Computed values

With RPA@PBEsol//r²SCAN+rVV10, we obtain for AlMe2Cl adsorbed on bare Si(100), with buckled dimers (p(2×2)) (molecular adsorbate, areal density 0.85 nm⁻²) (remark: not checked against measurements; partly dissociated, with a bond stretched by over 18%; counts from the monomer, though the vapour can be largely dimers; at best metastable, as a reacted form is lower in r2SCAN+rVV10) an adsorption energy (negative if bound) of -1.75 eV.
Calculations on MoH2Cp2 adsorbed on Mo(110) precovered with 4.6 NH per nm² (supercell area of 1.75 nm²) with RPBE//rev-vdW-DF2 (remark: the same calculation in rev-vdW-DF2 missed its lab check on clean surfaces) yield an adsorption energy (negative if bound) of -1.54 eV.
With ωB97M-V//r²SCAN+rVV10, we obtain for HfCl4 on AlN(10-10) with every surface Al bonded to one F and every surface N bonded to one H (molecular adsorbate, areal density 1.08 nm⁻²) (remark: not checked against measurements) an adsorption energy (negative if bound) of -1.47 eV.
Calculations on Sn(NMe2)4 adsorbed on bare β-Ga2O3(010) (molecular adsorbate, areal density 0.73 nm⁻²) with ωB97M-V//r²SCAN+rVV10 (remark: not checked against measurements; partly dissociated, with a bond stretched by over 18%; the surface is metastable, as it has a lower form) yield an adsorption energy (negative if bound) of -4.84 eV.
Calculations on N2O adsorbed on the hydroxylated (-111) surface of monoclinic HfO2 carrying 2.3 terminal OH, 2.3 bridging OH and 2.3 H2O per nm² (molecular adsorbate, areal density 0.76 nm⁻²) with ωB97M-V//r²SCAN+rVV10 (remark: not checked against measurements) yield an adsorption energy (negative if bound) of -0.57 eV.
Calculations on H2 on (111)-oriented iridium with a preadsorbed MeCp density of 2.5 × 10¹⁴ cm⁻² (supercell area of 1.61 nm²) with RPBE//rev-vdW-DF2 (remark: the same calculation in rev-vdW-DF2 missed its lab check on clean surfaces) yield an adsorption energy (negative if bound) of 0.03 eV.
Calculations on RhCp(CO)2 adsorbed on Rh(111) precovered with 5.1 H per nm² (supercell area of 1.57 nm²) with optB88-vdW//rev-vdW-DF2 (remark: the same calculation in rev-vdW-DF2 missed its lab check on clean surfaces) yield an adsorption energy (negative if bound) of -3.13 eV.
Calculations on CH3CH2CH3* on Ni(111) with r²SCAN+rVV10//rev-vdW-DF2 (remark: the same calculation in rev-vdW-DF2 missed its lab check) yield an adsorption energy (negative if bound) of -0.44 eV and a formation energy (against CH4(g) and H2(g)) of 1.06 eV.